Simulation summary

With SevenNet-l3i5 (machine-learned potential), we obtain for AgC2N3 in Pnma (under biaxial strain of +1.5% in the (001) plane) (remark: doubtful: it relaxed to a cell whose proportions differ from the given one's by over 8%) a strain energy per atom of 0.406 meV per atom and an average of the two in-plane principal stresses (tension taken as positive) of 0.220 GPa.
With DFT-LDA, we obtain for CrHf2Mn in Fm-3m (ε = -3% along [111], all other strain components zero) (remark: doubtful) a strain energy per atom of 10.07 meV per atom and a uniaxial stress (+ tensile, − compressive) of -6.619 GPa.
Calculations on Al3Au2GaMn2Rh4Ti4 in Fmm2 (+3% [010] uniaxial strain) with PET-OMAD-S (machine-learned potential) yield a strain energy per atom of 7.426 meV per atom and a uniaxial stress (+ tensile, − compressive) of 5.813 GPa.
Calculations on BN in F-43m (shear strain of +3.6% between the [110] and [001] directions) with GFN1-xTB (tight binding) yield a strain energy per atom of 10.31 meV per atom and a stress in shear of 15.60 GPa.
Calculations on Ir7Sn in Fm-3m (+2.4% [110] uniaxial strain) with PET-MAD-S 1.6 (machine-learned potential) yield a strain energy per atom of 10.06 meV per atom and a uniaxial stress (+ tensile, − compressive) of 8.714 GPa.
With MACE-MPA-0 (machine-learned potential), we obtain for ordered Ge1.25Si1.75C in Pm (+2% [001] uniaxial strain) a strain energy per atom of 1.987 meV per atom and a uniaxial stress (+ tensile, − compressive) of 2.056 GPa.
Calculations on Ag5Cl4F in I4/mmm (under biaxial strain of -1.2% in the (001) plane) with GFN1-xTB (tight binding) yield a strain energy per atom of 1.975 meV per atom and an average of the two in-plane principal stresses (tension taken as positive) of -1.240 GPa.
With GAM, we obtain for Ag6O8SSn in I4_1/amd (under biaxial strain of -1% in the (110) plane) a strain energy per atom of 0.698 meV per atom and an average of the two in-plane principal stresses (tension taken as positive) of -0.497 GPa.
With GGA-PBEsol, we obtain for LaO12Sb2Sn2Y in P31m (under biaxial strain of +2.25% in the (0001) plane) a strain energy per atom of 11.19 meV per atom and an average of the two in-plane principal stresses (tension taken as positive) of 5.841 GPa.
With rev-vdW-DF2, we obtain for Ga3In5SSe7 in P3m1 (under biaxial strain of +1.6% in the (0001) plane) a strain energy per atom of 3.372 meV per atom and an average of the two in-plane principal stresses (tension taken as positive) of 1.227 GPa.
With r2SCAN+rVV10, we obtain for AlClS in R3m (+1.6% [11-20] uniaxial strain) a strain energy per atom of 1.460 meV per atom and a uniaxial stress (+ tensile, − compressive) of 1.317 GPa.
With MACE-MPA-0 (machine-learned potential), we obtain for MgMnNb6 in Pm-3 (-1.6% [111] uniaxial strain) a strain energy per atom of 1.865 meV per atom and a uniaxial stress (+ tensile, − compressive) of -2.058 GPa.